monoclinic InGaZnO4 (P2/m, no. 10), native O interstitial, Ga and Zn ordered in rows, charge -1, spin 1/2, about Cs symmetry, nucleus: O with 1 Ga at 1.82 Å, 1 O at 2.08 Å, 2 Zn at 2.15 to 2.17 Å and 1 In at 2.31 Å, 2.08 Å from the atom with the most spin by r2SCAN on HSE06 geometries (remark: this charge is never the stable one; the state is in doubt; in a test radical the isotropic part was over 25% off the all-electron value) -> isotropic part of the ¹⁷O hyperfine tensor -114 MHz, ¹⁷O axial hyperfine parameter b with A∥ = a + 2b -74.0 MHz
alpha-quartz SiO2, complex of interstitial H and interstitial H, charge -1, spin 1/2, about C2 symmetry, nucleus: O with 2 Si at 1.60 to 1.63 Å, 2.78 Å from the atom with the most spin, mean of 2 alike by PBEsol on HSE06 geometries (remark: this charge is never the stable one) -> isotropic part of the ¹⁷O hyperfine tensor -1.92 MHz, ¹⁷O axial hyperfine parameter b with A∥ = a + 2b -1.28 MHz, ¹⁷O NQCC -5.20 MHz, N↑ − N↓ in the atom's Voronoi cell 0.010 electrons
A-type La2O3, complex of interstitial H and interstitial H, charge -1, spin 1/2, about C2 symmetry, nucleus: O with 4 La at 2.35 to 2.47 Å and 1 H at 2.46 Å, 2.46 Å from the atom with the most spin, mean of 2 alike by DD-PBE0 on HSE06 geometries (remark: this charge is never the stable one) -> isotropic part of the ¹⁷O hyperfine tensor -12.0 MHz, ¹⁷O axial hyperfine parameter b with A∥ = a + 2b -9.97 MHz, ¹⁷O NQCC 0.44 MHz, N↑ − N↓ in the atom's Voronoi cell 0.056 electrons
sinoite (Si2N2O), vacant N site, charge 0, spin 1/2, about C1 symmetry, nucleus: O with 2 Si at 1.62 to 1.63 Å, 1.62 Å from the atom with the most spin by DD-PBE0 on HSE06 geometries (remark: a lower, rearranged state exists; the state is in doubt) -> isotropic part of the ¹⁷O hyperfine tensor -46.2 MHz, ¹⁷O axial hyperfine parameter b with A∥ = a + 2b -10.3 MHz, ¹⁷O NQCC -5.01 MHz, N↑ − N↓ in the atom's Voronoi cell 0.063 electrons
β-Si3N4 (P63/m), Al on Si's site next to interstitial O, charge +1, spin 1, about C1 symmetry, nucleus: O with 1 N at 1.45 Å and 1 Al at 1.92 Å, part of the defect, 3.63 Å from the atom with the most spin by r2SCAN on HSE06 geometries (remark: in a test radical the isotropic part was over 25% off the all-electron value) -> isotropic part of the ¹⁷O hyperfine tensor -23.4 MHz, ¹⁷O axial hyperfine parameter b with A∥ = a + 2b -32.0 MHz
baddeleyite-type HfO2, Hf-site Co, charge 0, spin 5/2, about C1 symmetry, nucleus: O with 2 Hf at 2.01 to 2.02 Å and 1 Co at 2.06 Å, 2.06 Å from the atom with the most spin by PBEsol on HSE06 geometries (remark: a lower, rearranged state exists) -> isotropic part of the ¹⁷O hyperfine tensor -10.0 MHz, ¹⁷O axial hyperfine parameter b with A∥ = a + 2b -5.32 MHz, ¹⁷O NQCC -2.42 MHz, N↑ − N↓ in the atom's Voronoi cell 0.166 electrons
corundum (Al2O3), interstitial C, charge +1, spin 1/2, about C1 symmetry, nucleus: O with 1 C at 1.45 Å and 3 Al at 1.94 to 2.08 Å, 1.45 Å from the atom with the most spin by DD-PBE0 on HSE06 geometries (remark: this charge is never the stable one) -> isotropic part of the ¹⁷O hyperfine tensor -9.46 MHz, ¹⁷O axial hyperfine parameter b with A∥ = a + 2b -9.01 MHz, ¹⁷O NQCC -6.81 MHz, N↑ − N↓ in the atom's Voronoi cell 0.046 electrons
hafnon (HfSiO4), complex of O-site N and a vacant O site, charge +2, spin 1/2, about Cs symmetry, nucleus: O with 1 Si at 1.63 Å and 2 Hf at 2.13 to 2.28 Å, 2.9 Å from the atom with the most spin, mean of 2 alike by PBEsol on HSE06 geometries -> isotropic part of the ¹⁷O hyperfine tensor -1.03 MHz, ¹⁷O axial hyperfine parameter b with A∥ = a + 2b -2.78 MHz, ¹⁷O NQCC -2.79 MHz, N↑ − N↓ in the atom's Voronoi cell 0.015 electrons
rutile SnO2 (P4_2/mnm, no. 136), O-site N, charge +1, spin 1, about Cs symmetry, nucleus: O with 3 Sn at 2.07 to 2.08 Å, 2.73 Å from the atom with the most spin, mean of 2 alike by PBEsol on HSE06 geometries (remark: this charge is never the stable one) -> isotropic part of the ¹⁷O hyperfine tensor -3.38 MHz, ¹⁷O axial hyperfine parameter b with A∥ = a + 2b -7.90 MHz, ¹⁷O NQCC 5.15 MHz, N↑ − N↓ in the atom's Voronoi cell 0.094 electrons
monoclinic ZrO2 (P21/c), As on Zr's site, charge 0, spin 1/2, about C1 symmetry, nucleus: O with 3 Zr at 2.09 to 2.21 Å, 2.51 Å from the atom with the most spin by r2SCAN on HSE06 geometries (remark: this charge is never the stable one; in a test radical the isotropic part was over 25% off the all-electron value) -> isotropic part of the ¹⁷O hyperfine tensor -21.5 MHz, ¹⁷O axial hyperfine parameter b with A∥ = a + 2b -6.67 MHz
wurtzite ZnO (P63mc), vacancy of Zn next to interstitial H, charge 0, spin 1/2, about C1 symmetry, nucleus: O with 4 Zn at 1.95 to 1.99 Å, 3.02 Å from the atom with the most spin by DD-PBE0 on HSE06 geometries -> isotropic part of the ¹⁷O hyperfine tensor -3.80 MHz, ¹⁷O axial hyperfine parameter b with A∥ = a + 2b -6.68 MHz, ¹⁷O NQCC -0.72 MHz, N↑ − N↓ in the atom's Voronoi cell 0.036 electrons
rutile TiO2 (P4_2/mnm, no. 136), vacant O site, charge 0, spin 1, about C1 symmetry, nucleus: O with 3 Ti at 1.87 to 2.00 Å, 4.04 Å from the atom with the most spin by HSE06 -> isotropic part of the ¹⁷O hyperfine tensor 3.55 MHz, ¹⁷O axial hyperfine parameter b with A∥ = a + 2b -1.66 MHz, N↑ − N↓ in the atom's Voronoi cell 0.014 electrons, PAW-sphere s spin population of the atom -0.001 electrons, l = 1 component of the spin population in the atom's PAW sphere -0.010 electrons
diamond cubic Si (Fd-3m), vacancy of Si next to interstitial O, charge +1, spin 1/2, about C2v symmetry, nucleus: O with 2 Si at 1.71 Å, part of the defect, 3.23 Å from the atom with the most spin by r2SCAN on HSE06 geometries (remark: in a test radical the isotropic part was over 25% off the all-electron value) -> isotropic part of the ¹⁷O hyperfine tensor -73.3 MHz, ¹⁷O axial hyperfine parameter b with A∥ = a + 2b -1.46 MHz
bixbyite In2O3 (Ia-3), Mg on In's site next to a vacancy of In, charge -1, spin 1/2, on the In site with 6 O at a mean 2.18 Å and the In site with 6 O at a mean 2.19 Å, about C1 symmetry, nucleus: O with 1 O at 1.31 Å and 2 In at 2.42 to 2.49 Å, 1.31 Å from the atom with the most spin by HSE06 -> isotropic part of the ¹⁷O hyperfine tensor -46.3 MHz, ¹⁷O axial hyperfine parameter b with A∥ = a + 2b -78.4 MHz, ¹⁷O NQCC -13.9 MHz, asymmetry parameter of the electric-field-gradient (EFG) tensor 0.86, N↑ − N↓ in the atom's Voronoi cell 0.445 electrons, PAW-sphere s spin population of the atom 0.008 electrons
tetragonal SrTiO3, Ti-site Cu, charge -1, spin 1, about C1 symmetry, nucleus: O with 1 Ti at 1.88 Å, 1 Cu at 1.99 Å and 3 Sr at 2.65 to 2.73 Å, 1.99 Å from the atom with the most spin, mean of 3 alike by PBEsol on HSE06 geometries (remark: some of the distortion may be the host's own) -> isotropic part of the ¹⁷O hyperfine tensor -25.1 MHz, ¹⁷O axial hyperfine parameter b with A∥ = a + 2b -10.6 MHz, ¹⁷O NQCC -3.29 MHz, N↑ − N↓ in the atom's Voronoi cell 0.129 electrons
alpha-quartz GeO2, O-site N, charge 0, spin 1/2, about C1 symmetry, nucleus: O with 2 Ge at 1.74 to 1.75 Å, 2.84 Å from the atom with the most spin by DD-PBE0 on HSE06 geometries -> isotropic part of the ¹⁷O hyperfine tensor -0.55 MHz, ¹⁷O axial hyperfine parameter b with A∥ = a + 2b -2.28 MHz, ¹⁷O NQCC -7.49 MHz, N↑ − N↓ in the atom's Voronoi cell 0.009 electrons